Computed values

compound, symmetry, case, theory, remark, result, lab value
MgAl2TiN4, Pmn21, -, r²SCAN, -, cell volume per atom 11.3 Å3/atom, -
TiSn2O4, "P42/mbc, No. 135", -, r²SCAN, -, E_f -2.21 eV atom⁻¹, -
B4As3P, P-43m, temperature: 300, "Boltzmann equation in PET-MAD, on a structure that the potential relaxed and DFT didn't", -, "ratio of coherences' conductivity κC to total lattice thermal conductivity at 300 K (Boltzmann equation, machine-learned force field) 0.18 %; relative contribution of four-phonon processes to the scattering of heat-carrying modes at 300 K, from the Boltzmann transport equation with a machine-learned potential 7.5 %; MFP below which phonons contribute 50% of κ_lat at 300 K (ML potential, BTE) 518.8 nm; a-axis lattice thermal conductivity at 300 K (BTE, machine-learned potential) 339.51 W m⁻¹ K⁻¹; κL along b at 300 K (BTE, MLIP) 339.51 W m⁻¹ K⁻¹; lattice thermal conductivity along the c axis at 300 K (BTE, MLIP) 339.51 W m⁻¹ K⁻¹", -
MnPtAl, "P63/mmc, No. 194", -, r²SCAN, -, intermediate principal plasma energy normalized to the largest 0.92; integrated solar absorptance A_sol of an optically flat surface 37 %; daylight transmittance at a film thickness of 10 nm 30 %; negative of the ratio of the real to the imaginary part of the permittivity at 633 nm 0.25; 633 nm reflectivity 56 %; polarised reflectance contrast ΔR at 633 nm 8 points, -
Ru2ZnAs2, P-4c2, -, HSE06, -, magnetization M 0.00 μ_B/atom, -
ScCuAu, Cmcm, (011) surface, r²SCAN+rVV10, -, E_vac − EF 3.63 eV, -
Cu3Se4, Amm2, -, r²SCAN+rVV10, -, E_f -0.09 eV atom⁻¹, -
Rb6BaPb8O12, R3, temperature: 300, "Boltzmann equation in PET-MAD, on a structure that the potential relaxed and DFT didn't", -, "ratio of coherences' conductivity κC to total lattice thermal conductivity at 300 K (Boltzmann equation, machine-learned force field) 37.07 %; relative contribution of four-phonon processes to the scattering of heat-carrying modes at 300 K, from the Boltzmann transport equation with a machine-learned potential 10.9 %; MFP below which phonons contribute 50% of κ_lat at 300 K (ML potential, BTE) 22.5 nm; a-axis lattice thermal conductivity at 300 K (BTE, machine-learned potential) 0.61 W m⁻¹ K⁻¹; κL along b at 300 K (BTE, MLIP) 0.61 W m⁻¹ K⁻¹; lattice thermal conductivity along the c axis at 300 K (BTE, MLIP) 0.58 W m⁻¹ K⁻¹", -
CaMg4SnBi2, "R-3m, No. 166", -, HSE06, -, cell volume per atom 28.5 Å3/atom, -
Mg4ZrN3, "R-3m, No. 166", -, r²SCAN, -, ρ_calc 3.33 g/cc; energy relative to competing phases 114 meV/atom; cohesive energy per atom 4.34 eV atom⁻¹; density of states at the Fermi energy 0.14 per eV per atom, -
Ca2Cu3Zn8Al6, "R-3m, No. 166", (01-12) surface plane, r²SCAN, -, surface energy per unit area 1.22 J m-2, -
Lu3Au3Sb4, I-43d, -, r²SCAN, -, cell volume per atom 23.5 Å3/atom, -
Cu2GeO3, Pmmn, -, r²SCAN+U+rVV10, -, shear modulus G 36 GPa; elastic modulus 97 GPa, -
Nd2MoO6, "C2/c, No. 15", temperature: 300, r²SCAN, -, "lattice thermal conductivity along the c axis at 300 K (BTE, r2SCAN) 3.02 W m⁻¹ K⁻¹", -
orthorhombic ZnGeN2, "Pna21, No. 33", -, DD-r²SCANH with spin-orbit coupling, -, excess of the smallest direct bandgap over the fundamental bandgap at the DD-r2SCANH level 0.00 eV, -
CoAsS, "Pmn21, No. 31", -, HSE06, -, computed bandgap energy 0.82 eV, "CoAsS (cobaltite, Pca21): band gap 0.6 eV (298 K)"
rock-salt YSb, Fm-3m, -, r²SCAN, -, bulk elastic modulus 64 GPa, bulk modulus 58 GPa
PbGeTe2, R3m, (01-18) surface, r²SCAN+rVV10, -, surface energy per unit area 0.35 J m-2, -
CdBr, P63/mmc, temperature: 300, r²SCAN+rVV10, -, "lattice thermal conductivity along the most conductive direction at 300 K (BTE, r2SCAN) 1.65 W m⁻¹ K⁻¹; average LTC at 300 K excluding isotope scattering, from r2SCAN Boltzmann transport calculations 1.33 W m⁻¹ K⁻¹; r2SCAN BTE 4ph share of heat-carrying phonon scattering at T = 300 K 28.2 %; phonon mean free path at 50% cumulative lattice thermal conductivity at 300 K (BTE, r2SCAN) 22.8 nm; lattice thermal conductivity κa at 300 K from r2SCAN BTE calculations 1.65 W m⁻¹ K⁻¹; component of the lattice thermal conductivity tensor along b at 300 K (DFT-r2SCAN, BTE) 1.65 W m⁻¹ K⁻¹", -
AlPSe4, I-4, -, "at 0 K, r²SCAN", -, largest component of the clamped Pockels tensor 5.44 pm/V; max. n³r^S/ε (ε parallel to the field) 9.73 pm/V; maximum clamped electro-optic figure of merit n³r 76.6 pm/V, -
CrVO2ClF, "I4/m, No. 87", -, r²SCAN+U, -, magnetization M 0.00 μ_B/atom, -
CaHf3B8, "P6/mmm, No. 191", -, LDA, -, E_f -0.89 eV atom⁻¹, -
ThHg3, "P63/mmc, No. 194", -, r²SCAN with the coupling to phonons, -, r2SCAN Sommerfeld coefficient 6.88 mJ/(mol K²), -
MgGaF3, "R3m, No. 160", -, r²SCAN, -, ρ_calc 3.91 g/cc; cohesive energy per atom 4.31 eV atom⁻¹, -
Li2BaBiF6, "Fm-3m, No. 225", -, r²SCAN, -, E_f -3.01 eV atom⁻¹, -
Mn4FeS5, "P4/nmm, No. 129", -, r²SCAN, -, ρ_calc 4.17 g/cc; energy relative to competing phases 62 meV/atom; cohesive energy per atom 4.18 eV atom⁻¹; density of states at the Fermi energy 0.21 per eV per atom, -
Cu4TiTeSe3, R3m, -, r²SCANh, -, magnetization M 0.00 μ_B/atom, -
ZnThN2, "R-3m, No. 166", -, Slack's formula on r²SCAN's elastic constants, -, lattice thermal conductivity at 300 K from the Slack model 3.0 W m⁻¹ K⁻¹, -
ReOs3Si4, "R3, No. 146", -, r²SCAN, -, ρ_calc 13.44 g/cc; energy relative to competing phases 42 meV/atom; cohesive energy per atom 6.67 eV atom⁻¹; density of states at the Fermi energy 0.45 per eV per atom, -
WB2S4, "P63/mmc, No. 194", -, "MPB, on r²SCAN+rVV10 with the gap of HSE06", -, smallest centre-to-centre separation of a waveguide pair at λ = 1310 nm 1012 nm, -
SmBiAl2Mo2O12, "P-3, No. 147", -, r²SCAN+U, -, shear modulus G 72 GPa; elastic modulus 188 GPa, -
KAuO2, Pmmm, (100) surface, r²SCAN, may be polar, surface energy per unit area 1.03 J m-2, -